* amorphous InGaZnO₄, O atom (bonded to 1 In, 1 Ga and 1 Zn at 1.80 to 2.18 Å), quenched, defect-free, sample ID 2: r²SCAN (remark: such values missed their lab check; a learned potential made the glass) NQCC C_Q for ¹⁷O 5.60 MHz, EFG asymmetry parameter η 0.47
* amorphous multicomponent oxide with In, Ga and Zn cations in a mole ratio of 3:1:1, O atom (bonded to 3 In; 3.61 Å from the defect) at interstitial H (charge +1; as a hydroxyl; nearest metals In at 2.5 Å, Ga at 2.6 Å, In at 2.7 Å, In at 2.7 Å and In at 2.8 Å): r²SCAN (remark: such values missed their lab check; a learned potential made the glass) NQCC C_Q for ¹⁷O 4.61 MHz, EFG asymmetry parameter η 0.61
* amorphous In-Ga-Zn oxide (In:Ga:Zn = 1:1:2), O atom (bonded to 2 In and 2 Zn at 1.88 to 2.41 Å), defect-free, quenched sample 5: r²SCAN (remark: such values missed their lab check; a learned potential made the glass) NQCC C_Q for ¹⁷O -2.36 MHz, EFG asymmetry parameter η 0.69
* amorphous Ga₂O₃, O atom (bonded to 3 Ga; 3.88 Å from the defect) at interstitial H (charge -1; as H on metal; nearest metals Ga at 1.6 Å, Ga at 2.5 Å, Ga at 2.6 Å, Ga at 2.8 Å and Ga at 3.7 Å): LAK on r2SCAN geometries (remark: such values missed their lab check; a learned potential made the glass; usually not the lowest form at this charge; includes a lasting rearrangement of the glass) NQCC C_Q for ¹⁷O 5.85 MHz
* amorphous In₂O₃, O atom (bonded to 4 In at 2.10 to 2.21 Å), quenched, defect-free, sample ID 1: HSE06 on r2SCAN geometries (remark: such values missed their lab check; a learned potential made the glass) NQCC C_Q for ¹⁷O 2.19 MHz
* amorphous multicomponent oxide with In, Ga and Zn cations in a mole ratio of 2:2:1, O atom (bonded to 3 In and 1 Ga; 3.60 Å from the defect) at interstitial H (charge -1; as a hydroxyl; nearest metals Zn at 2.4 Å, In at 2.7 Å, In at 2.8 Å, Ga at 2.9 Å and In at 3.1 Å): LAK on r2SCAN geometries (remark: such values missed their lab check; a learned potential made the glass; metals trap two of the electrons, and in HSE06 such forms are almost never as stable as charge +1) NQCC C_Q for ¹⁷O -2.67 MHz
* amorphous In-Ga-Zn oxide (In:Ga:Zn = 1:4:1), O atom (bonded to 3 Ga; 1.96 Å from the defect) at an O vacancy (charge +2; the missing O was bonded to 3 Ga; nearest metals Ga at 1.8 Å, Ga at 2.1 Å, Ga at 2.3 Å, In at 2.8 Å and Ga at 3.3 Å): r²SCAN (remark: such values missed their lab check; a learned potential made the glass; includes a lasting rearrangement of the glass) NQCC C_Q for ¹⁷O 5.50 MHz, EFG asymmetry parameter η 0.58
* amorphous multicomponent oxide with In, Ga and Zn cations in a mole ratio of 3:1:2, O atom (bonded to 1 In, 2 Ga and 1 Zn; 3.15 Å from the defect) at an O vacancy (charge 0; the missing O was bonded to 2 In and 1 Ga; nearest metals In at 1.7 Å, In at 2.3 Å, Ga at 2.4 Å, Ga at 3.1 Å and Zn at 3.5 Å): HSE06 on r2SCAN geometries (remark: such values missed their lab check; a learned potential made the glass; it may ionize in a larger cell) NQCC C_Q for ¹⁷O -2.59 MHz
* amorphous multicomponent oxide with In, Ga and Zn cations in a mole ratio of 2:1:1, O atom (bonded to 2 In and 1 Ga; 3.97 Å from the defect) at interstitial H (charge +1; as a hydroxyl; nearest metals In at 2.5 Å, Ga at 2.7 Å, In at 2.7 Å, In at 2.8 Å and In at 3.1 Å): LAK on r2SCAN geometries (remark: such values missed their lab check; a learned potential made the glass) NQCC C_Q for ¹⁷O 4.71 MHz
* amorphous gallium zinc oxide with an atomic Ga:Zn ratio of 5:1, O atom (neighbours Ga at 1.79 Å (which has 4 O), Ga at 1.81 Å (5 O); 2.86 Å from the defect) at an O vacancy holding one H (charge -1; as H on metal; the missing O was bonded to 3 Ga; nearest metals Ga at 1.5 Å, Ga at 1.7 Å, Ga at 2.1 Å, Ga at 3.2 Å and Ga at 3.4 Å): LAK on r2SCAN geometries (remark: such values missed their lab check; a learned potential made the glass; metals trap two of the electrons, and in HSE06 such forms are almost never as stable as charge +1) NQCC C_Q for ¹⁷O 5.44 MHz, EFG asymmetry parameter η 0.65
* amorphous multicomponent oxide with In, Ga and Zn cations in a mole ratio of 1:3:6, O atom (bonded to 1 In, 1 Ga and 1 Zn; 3.25 Å from the defect) at an O vacancy holding one H (charge +1; as H on metal; the missing O was bonded to 1 In, 1 Ga and 1 Zn; nearest metals Ga at 2.0 Å, Zn at 2.3 Å, In at 2.7 Å, Zn at 3.3 Å and Zn at 3.5 Å): HSE06 on r2SCAN geometries (remark: such values missed their lab check; a learned potential made the glass; includes a lasting rearrangement of the glass) NQCC C_Q for ¹⁷O 4.47 MHz
* amorphous multicomponent oxide with In, Ga and Zn cations in a mole ratio of 1:3:2, O atom (bonded to 1 In and 3 Zn at 1.99 to 2.11 Å), quenched, defect-free, sample ID 5: LAK on r2SCAN geometries (remark: such values missed their lab check; a learned potential made the glass) NQCC C_Q for ¹⁷O -2.39 MHz
* amorphous indium gallium oxide with an atomic In:Ga ratio of 1:5, O atom (bonded to 3 Ga; 2.92 Å from the defect) at interstitial H (charge -1; as H on metal; nearest metals Ga at 1.7 Å, In at 2.0 Å, Ga at 3.1 Å, Ga at 3.2 Å and Ga at 3.2 Å): r²SCAN (remark: such values missed their lab check; a learned potential made the glass; usually not the lowest form at this charge; includes a lasting rearrangement of the glass) NQCC C_Q for ¹⁷O 4.66 MHz, EFG asymmetry parameter η 0.73
* amorphous In-Ga-Zn oxide (In:Ga:Zn = 1:2:1), O atom (bonded to 3 Ga; 3.12 Å from the defect) at an O vacancy holding one H (charge -1; as H on metal; the missing O was bonded to 3 Ga; nearest metals Ga at 1.4 Å, Zn at 2.0 Å, Ga at 2.3 Å, Zn at 3.0 Å and Ga at 3.2 Å): HSE06 on r2SCAN geometries (remark: such values missed their lab check; a learned potential made the glass; metals trap two of the electrons, and in HSE06 such forms are almost never as stable as charge +1) NQCC C_Q for ¹⁷O 5.56 MHz
* amorphous indium gallium oxide with an atomic In:Ga ratio of 3:1, O atom (bonded to 1 In and 2 Ga; 3.20 Å from the defect) at an O vacancy (charge 0; the missing O was bonded to 2 In and 1 Ga; nearest metals Ga at 1.6 Å, In at 2.0 Å, In at 2.6 Å, In at 2.9 Å and In at 3.7 Å): HSE06 on r2SCAN geometries (remark: such values missed their lab check; a learned potential made the glass) NQCC C_Q for ¹⁷O 4.16 MHz
* amorphous multicomponent oxide with In, Ga and Zn cations in a mole ratio of 4:2:3, O atom (bonded to 2 In and 2 Zn; 2.48 Å from the defect) at an O vacancy holding one H (charge +1; as H on metal; the missing O was bonded to 3 In and 1 Zn; nearest metals In at 2.1 Å, In at 2.3 Å, Zn at 2.4 Å, In at 2.7 Å and Zn at 3.1 Å): r²SCAN (remark: such values missed their lab check; a learned potential made the glass) NQCC C_Q for ¹⁷O 3.88 MHz, EFG asymmetry parameter η 0.35
* amorphous indium zinc oxide with an atomic In:Zn ratio of 1:2, O atom (bonded to 2 In and 2 Zn; 2.66 Å from the defect) at interstitial H (charge -1; as H on metal; nearest metals Zn at 1.6 Å, In at 2.3 Å, In at 2.5 Å, Zn at 2.8 Å and In at 3.1 Å): r²SCAN (remark: such values missed their lab check; a learned potential made the glass; the structure isn't a minimum in HSE06; usually not the lowest form at this charge; includes a lasting rearrangement of the glass) NQCC C_Q for ¹⁷O 5.80 MHz, EFG asymmetry parameter η 0.28
* amorphous multicomponent oxide with In, Ga and Zn cations in a mole ratio of 10:1:1, O atom (bonded to 3 In and 1 Zn; 2.98 Å from the defect) at interstitial H (charge -1; as H on metal; nearest metals Zn at 1.8 Å, In at 2.0 Å, In at 2.1 Å, Zn at 3.2 Å and In at 3.3 Å): r²SCAN (remark: such values missed their lab check; a learned potential made the glass; usually not the lowest form at this charge; the sign means little, as η is near 1) NQCC C_Q for ¹⁷O -2.24 MHz, EFG asymmetry parameter η 0.97
* amorphous indium gallium oxide with an atomic In:Ga ratio of 2:1, O atom (bonded to 2 In and 1 Ga at 1.85 to 2.25 Å), quenched, defect-free, sample ID 2: r2SCAN with semicore states (remark: such values missed their lab check; a learned potential made the glass) NQCC C_Q for ¹⁷O -2.42 MHz
* amorphous indium zinc oxide with an atomic In:Zn ratio of 5:1, O atom (of a hydroxyl; neighbours Zn at 2.01 Å (which has 4 O), In at 2.12 Å (5 O); H at 0.971 Å; 0.97 Å from the defect) at interstitial H (charge -1; as a hydroxyl; nearest metals Zn at 2.4 Å, Zn at 2.5 Å, In at 2.7 Å, In at 2.7 Å and In at 3.5 Å): LAK on r2SCAN geometries (remark: such values missed their lab check; a learned potential made the glass; it may ionize in a larger cell; metals trap two of the electrons, and in HSE06 such forms are almost never as stable as charge +1; includes a lasting rearrangement of the glass) NQCC C_Q for ¹⁷O -6.88 MHz, EFG asymmetry parameter η 0.45
* amorphous In-Zn oxide (In:Zn = 2:1), O atom (bonded to 2 In and 1 Zn; to 2 In and 2 Zn without the defect; 2.07 Å from the defect) at interstitial H (charge +1; as a hydroxyl; nearest metals In at 2.6 Å, In at 2.6 Å, Zn at 2.7 Å, Zn at 2.8 Å and Zn at 3.0 Å): r²SCAN (remark: such values missed their lab check; a learned potential made the glass; includes a lasting rearrangement of the glass) NQCC C_Q for ¹⁷O 3.08 MHz, EFG asymmetry parameter η 0.80